Crystal & Symmetry & System & Theory & Remark & Conduction-band effective mass [mₑ] \\
\hline
BaBiAsO6 & P312 & - & HSE06 hybrid DFT & - & 0.50 \\
Ca$_4$AsTe$_2$Cl & I4/mmm & - & GLLB-SC & doubtful & 0.38 \\
Al4Si3GeP4 & Cm & - & GGA-PBEsol & - & 0.30 \\
Li$_2$PbGeSe$_4$ & I$\bar{4}$2m & - & GGA-PBEsol & - & 0.32 \\
Li$_4$Sr$_3$SnGeN$_6$ & Cm & - & DFT-LDA & - & 0.28 \\
BaZrS3 & Cmmm & - & GGA-PBEsol & doubtful & 0.27 \\
Ba2MgS3 & P-3m1 & - & r2SCAN meta-GGA & - & 0.46 \\
Rb2BiOF5 & I4mm & - & DFT-LDA & - & 0.97 \\
SrPb$_4$Se$_5$ & Immm & - & GGA-PBEsol & doubtful & 0.29 \\
LiCu3SSe & P3m1 & - & r2SCAN+SOC & - & 0.25 \\
SrCa5Se6 & C2/m & - & HSE12+SOC & doubtful & 0.37 \\
half-Heusler TaPtGa & - & - & GGA-PBEsol & - & 0.19 \\
NaKInGaF$_6$ & F$\bar{4}$3m & - & DFT-LDA & - & 0.65 \\
CaMg$_2$S$_3$ & Immm & - & r2SCAN meta-GGA & - & 0.46 \\
MgCdSnSeS$_2$ & Cm & - & r2SCAN meta-GGA & doubtful & 0.28 \\
Na$_3$Ba$_3$P$_2$Sb & P$\bar{6}$2m & - & r2SCAN meta-GGA & - & 0.37 \\
TiGe$_2$O$_6$ & P$\bar{3}$1m & - & r2SCAN+rVV10 & - & 1.32 \\
Mg$_2$Zn$_4$Se$_4$STe & P1 & - & GGA-PBEsol & - & 0.13 \\
Ag5AlF8 & C2/m & - & r2SCAN meta-GGA & - & 0.53 \\
MgCd$_2$Zn$_2$O$_5$ & Imm2 & - & GGA-PBEsol & - & 0.11 \\
Ga$_2$Al$_2$As$_3$Sb & Fmm2 & - & AK13 & - & 0.19 \\
YCd$_2$BiO$_6$ & R3 & - & HISS & - & 0.33 \\
SrHgF4 & P4/mmm & - & DFT-LDA & - & 0.47 \\
Mg2TeSe & P4/mmm & 1 + 1 superlattice & WC & - & 0.23 \\
Sn$_2$OBr$_2$ & C2/m & - & rVV10 & - & 0.48 \\
Cd$_4$ZnS$_5$ & I$\bar{4}$m2 & - & TASK & - & 0.22 \\
NaCdAs & F$\bar{4}$3m & - & HSEsol & doubtful: the gap is so narrow that the bands may be inverted & 0.02 \\
RbScCdF$_6$ & P312 & - & r2SCAN+SOC & - & 0.69 \\
MgZrIrIn & F$\bar{4}$3m & - & DFT-LDA & - & 1.04 \\
K$_3$Lu$_3$SeS$_5$ & P31m & - & r2SCAN+D3(BJ) & - & 0.57 \\
Ga$_2$B$_4$As$_3$Sb$_3$ & P3m1 & - & TASK & - & 0.15 \\
NaHClBr & Cm & - & DFT-LDA & - & 1.45 \\